Calculated properties

- Au(111) surface in Fm-3m, slab thickness = 12.0 Å: LDA (VWN) density of states N(E) averaged over approximately E_F ± 0.2 eV 0.319 states/eV per atom
- MgCuAl2 in Cmcm, neutral Cu vacancy, 32-atom cell, from the pure elements: PET-OMat-S (machine-learned potential) ΔE_f 1.21 eV